Computed values

compound; symmetry; system; theory; remark; result
C; Fd-3m; interstitial Fe, charge -2, no free-carrier scattering; PBEsol (partly with r2SCAN force constants) + T-matrix and Boltzmann transport; "the same calculation in r2SCAN missed its lab check on dopants that give free carriers; from a small supercell, whose images affect the defect strongly"; "defect density threshold for 10% suppression of κ_ph at T = 300 K 8.5e+17 cm^-3; defect density threshold for 50% suppression of κ_ph at T = 300 K 1.1e+19 cm^-3"
CH3C(CH2)OH* dissociation to CH3C(CH)OH* + H* on Si-terminated RhSi(011), a MnP-type structure indexed with b < a < c; -; -; harmonic transition-state theory on optB88-vdW//rev-vdW-DF2; the same calculation in rev-vdW-DF2 missed its lab check on barriers; "log10 of the forward rate constant in s⁻¹ at 200 °C 6.7; log10 of the forward rate constant in s⁻¹ at 300 °C 7.8; log10 of the forward rate constant in s⁻¹ at 400 °C 8.6; common logarithm of the rate constant of the back reaction in s⁻¹ per site, at 300 °C and unit coverages 6.8; log10 of the fraction of gas-phase collisions with the surface that lead to reaction at 300 °C -0.2"
HfO2 in the monoclinic P21/c phase; -; epitaxial constraint: polar phase (101), biaxial strain -1%, orientation chosen by lowest energy for this phase; r2SCAN+rVV10; the monoclinic phase is strongly distorted; "Q_Bader(Hf), mean 2.73 e; Q_Bader(O), mean -1.37 e"
transition state of the first step in aqueous-phase Si-Ge cleavage of the SiGe model compound SiH2(OH)-GeH3 by H2O; -; "3 further explicit waters, in pure water, associative path; at this point: Si-O forms and 2 H transfers"; ωB97M-V/SMD//B3LYP-D4; -; "Si(central)–Ge(leaving) Wiberg index 0.65; charge of the central Si in Knizia's intrinsic atomic orbital scheme 1.12 e; partial charge on the leaving germanium from intrinsic atomic orbital analysis -0.09 e; Si-O WBO (bond being formed) 0.52"
clean Mo(110); -; "reaction MoO2(acac)2 → MoO(acac)2* + O* (MoO2(acac)2 = bis(acetylacetonato)dioxomolybdenum) at a full inhibitor layer of acetic acid (bound by AcOH → C2H3O* + O* + ½ H2; 3.9 per nm²), 1.54 nm² of surface per supercell"; optB88-vdW//r2SCAN+rVV10; "not checked against measurements; other bonds change too"; final-state energy with products adsorbed, relative to reactants at infinite separation -3.10 eV
silylated SiO2 (α-cristobalite, (101) face) with 2.4 –OSi(CH₃)₃ and 2.4 residual OH per nm²; -; intact adsorbed HCOOH, surface coverage 0.61 nm⁻²; r2SCAN on r2SCAN+rVV10 geometries; "one of several forms of this termination; at best metastable, as a reacted form is lower"; change in the vacuum energy level from the adsorbate-free to the adsorbate-covered surface -0.08 eV
gas-phase reaction HCl + Si(OH)(OSiH3)3 → H2O + SiCl(OSiH3)3; -; "second reactant: a molecular model of a lone silanol; surface modeled: silica"; ωB97M-V//ωB97X-D3(BJ); not checked against measurements; ΔH‡ (298 K, singlet path, vs. separated reactants) 76.8 kJ mol⁻¹
Mn at the Σ3 (111)[1-10] symmetric tilt grain boundary (coherent twin) in fcc Cu; -; substituting for Cu, 1.51 solute atoms per nm²; r2SCAN + Landauer transport; "this method missed its lab check on pure metals' clean boundaries; the solute hardly binds there; the solute's site lies off the boundary plane; what a magnetic solute adds depends strongly on the functional; may not be converged"; "added area-specific resistance vs. the undoped boundary 0.0462 fΩ m²; specific resistance 0.0713 fΩ m²; mean reflection coefficient for electrons 7.38 %; G/A (Landauer) 1.034 ×10¹⁵ S/m²"